Ca3SnTe4 [Pm-3m]
functional: r²SCAN
m_e*: 0.10 m_e